| Compound | Symmetry | Functional | Result |
|---|---|---|---|
| cubic Ca<sub>6</sub>GeO<sub>8</sub> | No. 225 | r2SCAN | Ca-projected mean phonon frequency 241 cm^-1; Ge-projected mean phonon frequency 247 cm^-1; O-projected mean phonon frequency 390 cm^-1 |
| Ba2Se3S | P1 | r2SCAN+rVV10 | Ba-projected mean phonon frequency 87 cm^-1; Se-projected mean phonon frequency 121 cm^-1; S-projected mean phonon frequency 192 cm^-1 |
| AgGeSiP3 | Cm | r2SCAN | average phonon wavenumber 253 cm^-1; Debye temperature Θ<sub>D</sub> based on the mean phonon frequency ⟨ω⟩ 485 K; largest frequency gap in the phonon band structure 30 cm^-1; vibrational energy at 0 K 47.0 meV/atom; specific heat at constant volume at 298 K 0.428 J g⁻¹ K⁻¹ |
| triclinic CuSeO<sub>4</sub>·H<sub>2</sub>O | No. 2 | r2SCAN | Cu-projected mean phonon frequency 195 cm^-1; H-projected mean phonon frequency 1687 cm^-1; Se-projected mean phonon frequency 332 cm^-1; O-projected mean phonon frequency 447 cm^-1 |